DFT results

α-cristobalite SiO2(101) with 4.9 single silanols per nm², C atom (in C8H12Ir; bonded to H, 2 C and Ir; one of 4 alike) of the adsorbed product of the step O-H* + Ir(EtCp)(cod) → O-Ir(cod)* + EtCpH (cod = 1,5-cyclooctadiene), coverage 0.61 per nm² | PBEsol ΔSCF on r²SCAN+rVV10 geometries (remark: its lab check passed, but had no case like this; the product may have lower forms) | core-level C 1s binding energy (from the vacuum level of the adsorbate-free surface, calibrated to one measured line) 290.04 eV
bare α-Al2O3(0001), C atom (in C2H5; bonded to 3 H and C) of reacted ZnEt2 (split into C2H5Zn (on O) and C2H5 (on Al)), coverage 0.73 per nm² | PBEsol ΔSCF on r²SCAN+rVV10 geometries (remark: its lab check passed, but had no case like this; other products may be lower) | core-level C 1s binding energy (from the vacuum level of the adsorbate-free surface, calibrated to one measured line) 288.99 eV
bare RuAl(110), C atom (in C14H17Ru; bonded to 3 C and Ru; one of 2 alike) of reacted Ru(EtCp)2 (split into C14H17Ru (on Al and Ru) and H (on Ru)), coverage 1.00 per nm² | RPBE ΔSCF on r²SCAN+rVV10 geometries (remark: its lab check passed, but had no case like this; other products may be lower) | core-level C 1s binding energy (from the Fermi level, calibrated to one measured line) 284.67 eV
adsorbate-free Ru(0001), C atom (bonded to 3 H and Si; one of 3 alike) of intact adsorbed SiMe3(NEt2), surface concentration Γ = 0.99 nm⁻² | r²SCAN ΔSCF on r²SCAN+rVV10 geometries (remark: its lab check passed, but had no case like this; the hole is probably overscreened in this small cell; a charge-transfer final state, so the main line may lie higher) | core-level C 1s binding energy (from the Fermi level, calibrated to one measured line) 285.11 eV
F-terminated m-HfO2(-111) (18.3 F nm⁻²), C atom (bonded to 2 H, C and S) of intact adsorbed EtSH, surface concentration Γ = 0.76 nm⁻² | r²SCAN ΔSCF on r²SCAN+rVV10 geometries (remark: its lab check passed, but had no case like this; the surface is metastable, as it has a lower form; a bond of the surface opens) | core-level C 1s binding energy (from the vacuum level of the adsorbate-free surface, calibrated to one measured line) 291.53 eV
adsorbate-free Mo(110), C atom (bonded to H and 2 N, and to 2 Mo of the surface) of intact adsorbed 1,2,4-triazole, surface concentration Γ = 0.89 nm⁻² | r²SCAN ΔSCF on r²SCAN+rVV10 geometries (remark: its lab check passed, but had no case like this) | core-level C 1s binding energy (from the Fermi level, calibrated to one measured line) 285.81 eV
bare Si(100), with buckled dimers (p(2×2)), C atom (in CH3; bonded to 3 H, and to Si of the surface; one of 2 alike) of reacted InMe3 (split into CH3In (on Si) and 2 × CH3 (on Si)), coverage 0.85 per nm² | HSE06 ΔSCF on r²SCAN+rVV10 geometries (remark: its lab check passed, but had no case like this; other products may be lower) | core-level C 1s binding energy (from the vacuum level of the adsorbate-free surface, calibrated to one measured line) 289.00 eV